Simulation summary

At the PET-OMAD-S (machine-learned potential) level, the (11-20) surface plane of TiMoC [P3m1, #156] (6.0 Å thin film) shows a γ_surf of 3.34 J m-2.
According to GGA-PBE, the (100) surface plane of Ga4AlAs5 [Imm2, #44] (4.0 Å thin film) (remark: doubtful: it includes the strain energy of another functional's geometry) has a γ_surf of 0.47 J m-2.
At the GGA-PBEsol level, the (100) surface plane of TaNbRu2 [P2/m, #10] (13.5 Å thin film) shows a γ_surf of 2.48 J m-2.
According to rigid-ion Morse (force field), the (010) surface plane of GeSiO4 [P21212, #18] (4.7 Å thin film) has a γ_surf of 1.30 J m-2.